DFT results

When W3B2 [Cmmm, orthorhombic] (no spin) is calculated with r²SCAN, the formation energy per atom is -0.28 eV atom⁻¹.
We ran r²SCAN on ThPS [P4/nmm, tetragonal] and found that its formation energy per atom is -1.76 eV atom⁻¹.
We ran PBE on La2Bi [I4/mmm, tetragonal] and found that its formation energy per atom is -0.75 eV atom⁻¹.
We ran r²SCAN on CaNi2 [P6/mmm] and found that its formation energy per atom is -0.01 eV atom⁻¹.